Simulation summary

Q: What does DFT-r2SCAN give for Na2In2SeTe3 (C2, no. 5)?
A: The conduction-band effective mass is 0.24 mₑ.